Simulation summary

hafnia, O recoil, monoclinic baddeleyite structure, axes a < b < c, β = 99°, bonded to 4 Hf, 192-atom cell at 0 K, kicked along [0.17 -1 0.28], 30° from pointing at a bonded neighbour, on a line that passes 1.1 Å from the Hf atom 1.9 Å ahead, one trajectory after a recoil of 35.7 eV; r2SCAN molecular dynamics; final number of hafnium vacancies (V_Hf): 0.00; final number of oxygen vacancies (V_O): 1; residual misplaced atom count (interstitial, shifted or anti-site): 2; number of atoms that replaced another atom of the same element: 0.00; final PKA distance d_final from its starting site: 0.4 Å